DFT results

* Ba3Al4O9 (space group P-1), at 600 K: r²SCAN frequency below which phonons contribute 50% of κ_L 40 cm⁻¹, frequency below which phonons contribute 90% of κ_L 319 cm⁻¹
* ilmenite cadmium titanate (space group R-3), at 600 K: r²SCAN frequency below which phonons contribute 50% of κ_L 59 cm⁻¹, frequency below which phonons contribute 90% of κ_L 235 cm⁻¹
* RhSi2O(PO4)3 (space group P321), at 600 K: r²SCAN frequency below which phonons contribute 50% of κ_L 44 cm⁻¹, frequency below which phonons contribute 90% of κ_L 295 cm⁻¹
* KNa2GaO3 (space group Pnma), at 300 K: r²SCAN frequency below which phonons contribute 50% of κ_L 50 cm⁻¹, frequency below which phonons contribute 90% of κ_L 267 cm⁻¹